antiperovskite TlTi₃C
functional: r2SCAN meta-GGA
net magnetic moment μ: 0.00 μB per atom

Ir3Zr on amorphous HfO2
functional: r2SCAN meta-GGA
remark: a learned potential made the glass; this method failed a lab check: effective work function on HfO₂
metal gate effective work function: 4.38 eV

face-centered cubic Al(110)/tetragonal Pr₂O₂Te(103) contact
functional: r2SCAN+rVV10 with HSE06 band edges
remark: this method failed a lab check: a barrier's change between two metals on one substrate; 4f levels left out
n-SBH: 0.612 eV
p-SBH: 1.64 eV

face-centered cubic Au(111) on a rhombohedral InSe(0001) substrate
functional: r2SCAN+rVV10
remark: this method failed a lab check: work of separation
ideal work of separation (W_sep): 0.562 J m-2